WSi2 (I4/mmm), free-standing 1.95 nm thick (001) film, 15 atomic layers, both faces Si-terminated and cut 1.29 Å above the next W layer, 300 K, current along [110] / r2SCAN (remark: not checked against measurements) / ballistic conductance per width: 5.56 G₀/nm / ballistic conductance per cross-sectional area: 0.221 ×10¹⁵ S/m² / ratio to the bulk's ballistic conductance per area: 1.68 / ratio to the bulk's conductivity (at the same constant relaxation time): 1.37
MoP (molybdenum phosphide) (P-6m2, No. 187), free-standing 2.39 nm thick (0001) film, 15 atomic layers, both faces Mo-terminated, 300 K, current along [11-20] / PBEsol on rescaled r2SCAN geometries (remark: not checked against measurements) / ballistic conductance per width: 19.4 G₀/nm / ballistic conductance per cross-sectional area: 0.636 ×10¹⁵ S/m² / ratio to the bulk's ballistic conductance per area: 1.01 / ratio to the bulk's conductivity (at the same constant relaxation time): 0.676
PtAl (P213), free-standing 1.71 nm thick (100) film, 14 atomic layers, both faces Al/Pt-terminated and cut 0.92 Å above the next Al/Pt layer, 300 K, current along the less conductive in-plane <100> axis / PBEsol on rescaled r2SCAN geometries (remark: not checked against measurements) / ballistic conductance per width: 4.87 G₀/nm / ballistic conductance per cross-sectional area: 0.222 ×10¹⁵ S/m² / ratio to the bulk's ballistic conductance per area: 1.06 / ratio to the bulk's conductivity (at the same constant relaxation time): 0.974
Rh (rhodium) (Fm-3m, No. 225), free-standing 0.4 nm thick (110) film, 3 atomic layers, 300 K, current along [1-10] / r2SCAN (remark: not checked against measurements; magnetic here, unlike the bulk, perhaps spuriously; functionals differ widely on its moments) / ballistic conductance per width (Fermi level shifted by -0.2 eV): 9.41 G₀/nm / ballistic conductance per width (Fermi level shifted by -0.1 eV): 10.0 G₀/nm / ballistic conductance per width (Fermi level shifted by +0.1 eV): 9.44 G₀/nm / ballistic conductance per width (Fermi level shifted by +0.2 eV): 9.49 G₀/nm
MoSi2 (molybdenum disilicide) (I4/mmm, No. 139), free-standing 1.81 nm thick (110) film, 8 atomic layers, 300 K, current along [1-1-1] / PBEsol on rescaled r2SCAN geometries (remark: not checked against measurements) / ballistic conductance per width: 7.30 G₀/nm / ballistic conductance per cross-sectional area: 0.313 ×10¹⁵ S/m² / ratio to the bulk's ballistic conductance per area: 2.01 / ratio to the bulk's conductivity (at the same constant relaxation time): 1.14
CoAl (cobalt aluminide) (Pm-3m, No. 221), free-standing 4.99 nm thick (110) film, 25 atomic layers, 300 K, current along [001] / RPBE on rescaled PBEsol geometries (remark: not checked against measurements) / ballistic conductance per width: 31.3 G₀/nm / ballistic conductance per cross-sectional area: 0.477 ×10¹⁵ S/m² / ratio to the bulk's ballistic conductance per area: 1.02 / ratio to the bulk's conductivity (at the same constant relaxation time): 0.864
Al3Sc (scandium trialuminide) (Pm-3m, No. 221), free-standing 1.02 nm thick (100) film, 5 atomic layers, both faces Al-terminated, 300 K, current along [011] / PBEsol on rescaled r2SCAN geometries (remark: not checked against measurements) / ballistic conductance per width (Fermi level shifted by -0.2 eV): 6.82 G₀/nm / ballistic conductance per width (Fermi level shifted by -0.1 eV): 5.89 G₀/nm / ballistic conductance per width (Fermi level shifted by +0.1 eV): 8.31 G₀/nm / ballistic conductance per width (Fermi level shifted by +0.2 eV): 8.92 G₀/nm
W (Im-3m), free-standing 0.9 nm thick (110) film, 4 atomic layers, 300 K, current along [1-1-1] / RPBE on rescaled r2SCAN geometries (remark: not checked against measurements) / ballistic conductance per width (Fermi level shifted by -0.2 eV): 15.4 G₀/nm / ballistic conductance per width (Fermi level shifted by -0.1 eV): 15.4 G₀/nm / ballistic conductance per width (Fermi level shifted by +0.1 eV): 15.7 G₀/nm / ballistic conductance per width (Fermi level shifted by +0.2 eV): 17.0 G₀/nm
Ir (iridium) (Fm-3m, No. 225), free-standing 1.16 nm thick (100) film, 6 atomic layers, with 6.7 F atoms/nm² adsorbed in an ordered layer on the top face, 300 K, current along [001] / PBEsol + non-self-consistent spin-orbit coupling on rescaled r2SCAN geometries (remark: not checked against measurements) / ballistic conductance per width: 17.1 G₀/nm / ballistic conductance per cross-sectional area: 1.15 ×10¹⁵ S/m² / ratio to the bulk's ballistic conductance per area: 0.591 / ratio to the bulk's conductivity (at the same constant relaxation time): 0.357 / ratio to the clean film's ballistic conductance (along the same crystal direction): 0.755
NbSi2 (P6222), free-standing 0.37 nm thick (10-10) film, 5 atomic layers, both faces Si-terminated and cut 0.66 Å above the next Si layer, 300 K, current along [1-210] / r2SCAN (remark: not checked against measurements) / ballistic conductance per width: 3.07 G₀/nm / ballistic conductance per cross-sectional area: 0.643 ×10¹⁵ S/m² / ratio to the bulk's ballistic conductance per area: 1.80 / ratio to the bulk's conductivity (at the same constant relaxation time): 2.07
TiSi2 (titanium disilicide) (Fddd, No. 70), free-standing 1.07 nm thick (001) film, with a the shortest axis and c the longest, 5 atomic layers, with 5.1 H atoms/nm² adsorbed in an ordered layer on the top face, 300 K, current along [1-10] / RPBE on rescaled r2SCAN geometries (remark: not checked against measurements) / ballistic conductance per width: 4.63 G₀/nm / ballistic conductance per cross-sectional area: 0.333 ×10¹⁵ S/m² / ratio to the bulk's ballistic conductance per area: 0.543 / ratio to the bulk's conductivity (at the same constant relaxation time): 0.287
NbP (niobium phosphide) (I4_1md, No. 109), free-standing 0.44 nm thick (112) film, 4 atomic layers, unlike faces with the top one Nb-terminated, 300 K, current along [1-10] / RPBE on rescaled r2SCAN geometries (remark: not checked against measurements) / ballistic conductance per width (Fermi level shifted by -0.2 eV): 2.45 G₀/nm / ballistic conductance per width (Fermi level shifted by -0.1 eV): 1.39 G₀/nm / ballistic conductance per width (Fermi level shifted by +0.1 eV): 1.13 G₀/nm / ballistic conductance per width (Fermi level shifted by +0.2 eV): 2.14 G₀/nm
Cu (copper) (Fm-3m, No. 225), free-standing 0.76 nm thick (110) film, 6 atomic layers, with 5.5 F atoms/nm² adsorbed in an ordered layer on the top face, 300 K, current along [1-10] / PBEsol on rescaled r2SCAN geometries (remark: not checked against measurements) / ballistic conductance per width (Fermi level shifted by -0.2 eV): 7.82 G₀/nm / ballistic conductance per width (Fermi level shifted by -0.1 eV): 7.67 G₀/nm / ballistic conductance per width (Fermi level shifted by +0.1 eV): 8.94 G₀/nm / ballistic conductance per width (Fermi level shifted by +0.2 eV): 8.09 G₀/nm
Au (gold) (Fm-3m, No. 225), free-standing 0.62 nm thick (100) film, 3 atomic layers, 300 K, current along [011] / RPBE on rescaled r2SCAN geometries (remark: not checked against measurements) / ballistic conductance per width (Fermi level shifted by -0.2 eV): 7.15 G₀/nm / ballistic conductance per width (Fermi level shifted by -0.1 eV): 7.35 G₀/nm / ballistic conductance per width (Fermi level shifted by +0.1 eV): 7.58 G₀/nm / ballistic conductance per width (Fermi level shifted by +0.2 eV): 7.82 G₀/nm
Ru (ruthenium) (P6_3/mmc, No. 194), free-standing 2.35 nm thick (0001) film, 11 atomic layers, 300 K, current along [1-100] / r2SCAN (remark: not checked against measurements) / ballistic conductance per width (Fermi level shifted by -0.2 eV): 43.7 G₀/nm / ballistic conductance per width (Fermi level shifted by -0.1 eV): 43.5 G₀/nm / ballistic conductance per width (Fermi level shifted by +0.1 eV): 47.7 G₀/nm / ballistic conductance per width (Fermi level shifted by +0.2 eV): 47.3 G₀/nm
IrAl (Pm-3m), free-standing 0.64 nm thick (110) film, 3 atomic layers, with 7.9 Cl atoms/nm² adsorbed in an ordered layer on the top face, 300 K, current along [001] / r2SCAN (remark: not checked against measurements; the adsorbed atoms are so close that they probably repel and overlap) / ballistic conductance per width (Fermi level shifted by -0.2 eV): 7.44 G₀/nm / ballistic conductance per width (Fermi level shifted by -0.1 eV): 7.74 G₀/nm / ballistic conductance per width (Fermi level shifted by +0.1 eV): 6.44 G₀/nm / ballistic conductance per width (Fermi level shifted by +0.2 eV): 6.19 G₀/nm
CuAl2 (copper dialuminide) (I4/mcm, No. 140), free-standing 1.41 nm thick (110) film, 13 atomic layers, both faces Al-terminated and cut 1.35 Å above the next Al layer, 300 K, current along [001] / RPBE on rescaled r2SCAN geometries (remark: not checked against measurements) / ballistic conductance per width (Fermi level shifted by -0.2 eV): 13.9 G₀/nm / ballistic conductance per width (Fermi level shifted by -0.1 eV): 13.2 G₀/nm / ballistic conductance per width (Fermi level shifted by +0.1 eV): 14.5 G₀/nm / ballistic conductance per width (Fermi level shifted by +0.2 eV): 14.4 G₀/nm
ZrN (zirconium nitride) (Fm-3m, No. 225), free-standing 0.66 nm thick (111) film, 5 atomic layers, both faces Zr-terminated, 300 K, current along [10-1] / PBEsol on rescaled r2SCAN geometries (remark: not checked against measurements) / ballistic conductance per width (Fermi level shifted by -0.2 eV): 8.25 G₀/nm / ballistic conductance per width (Fermi level shifted by -0.1 eV): 7.96 G₀/nm / ballistic conductance per width (Fermi level shifted by +0.1 eV): 3.96 G₀/nm / ballistic conductance per width (Fermi level shifted by +0.2 eV): 5.54 G₀/nm
NiAl (nickel monoaluminide) (Pm-3m, No. 221), free-standing 1.21 nm thick (110) film, 6 atomic layers, with 8.6 N atoms/nm² adsorbed in an ordered layer on the top face, 300 K, current along [001] / r2SCAN (remark: not checked against measurements; the adsorbed layer is unstable against desorbing as molecules) / ballistic conductance per width: 12.3 G₀/nm / ballistic conductance per cross-sectional area: 0.786 ×10¹⁵ S/m² / ratio to the bulk's ballistic conductance per area: 0.796 / ratio to the bulk's conductivity (at the same constant relaxation time): 0.540 / ratio to the clean film's ballistic conductance (along the same crystal direction): 0.788
CoSi2 (cobalt disilicide) (Fm-3m, No. 225), free-standing 1.23 nm thick (111) film, 12 atomic layers, both faces Si-terminated and cut 0.77 Å above the next Co layer, with 8.2 H atoms/nm² adsorbed in an ordered layer on the top face, 300 K, current along [1-21] / PBEsol on rescaled r2SCAN geometries (remark: not checked against measurements) / ballistic conductance per width (Fermi level shifted by -0.2 eV): 11.0 G₀/nm / ballistic conductance per width (Fermi level shifted by -0.1 eV): 11.7 G₀/nm / ballistic conductance per width (Fermi level shifted by +0.1 eV): 10.5 G₀/nm / ballistic conductance per width (Fermi level shifted by +0.2 eV): 9.93 G₀/nm
CoSi (cobalt monosilicide) (P2_13, No. 198), free-standing 0.76 nm thick (111) film, 12 atomic layers, unlike faces with the top one Co-terminated and cut 0.71 Å above the next Si layer, 300 K, current along [10-1] / PBEsol on rescaled r2SCAN geometries (remark: not checked against measurements; functionals differ widely on its moments) / ballistic conductance per width: 2.75 G₀/nm / ballistic conductance per cross-sectional area: 0.281 ×10¹⁵ S/m² / ratio to the bulk's ballistic conductance per area: 3.69 / ratio to the bulk's conductivity (at the same constant relaxation time): 2.34 / share of the ballistic conductance in the majority spin channel: 36 %
Os (P63/mmc), free-standing 0.47 nm thick (10-10) film, 4 atomic layers, both faces Os-terminated and cut 0.79 Å above the next layer, 300 K, current along [1-210] / RPBE on rescaled r2SCAN geometries (remark: not checked against measurements) / ballistic conductance per width (Fermi level shifted by -0.2 eV): 8.64 G₀/nm / ballistic conductance per width (Fermi level shifted by -0.1 eV): 8.35 G₀/nm / ballistic conductance per width (Fermi level shifted by +0.1 eV): 9.04 G₀/nm / ballistic conductance per width (Fermi level shifted by +0.2 eV): 8.46 G₀/nm
Nb (niobium) (Im-3m, No. 229), free-standing 2.99 nm thick (100) film, 18 atomic layers, 300 K, current along [001] / PBEsol + non-self-consistent spin-orbit coupling on rescaled r2SCAN geometries (remark: not checked against measurements) / ballistic conductance per width: 55.3 G₀/nm / ballistic conductance per cross-sectional area: 1.45 ×10¹⁵ S/m² / ratio to the bulk's ballistic conductance per area: 0.734 / ratio to the bulk's conductivity (at the same constant relaxation time): 0.588
Mo3Al (Pm-3n, No. 223), free-standing 0.43 nm thick (100) film, 3 atomic layers, both faces Al/Mo-terminated, 300 K, current along the more conductive in-plane <100> axis / r2SCAN (remark: not checked against measurements; magnetic here, unlike the bulk, perhaps spuriously; functionals differ widely on its moments) / ballistic conductance per width (Fermi level shifted by -0.2 eV): 4.98 G₀/nm / ballistic conductance per width (Fermi level shifted by -0.1 eV): 4.90 G₀/nm / ballistic conductance per width (Fermi level shifted by +0.1 eV): 4.00 G₀/nm / ballistic conductance per width (Fermi level shifted by +0.2 eV): 3.96 G₀/nm